Ga2HgSe4 (C2)
functional: PBE
hole mass (harmonic mean over directions): 0.273 m_e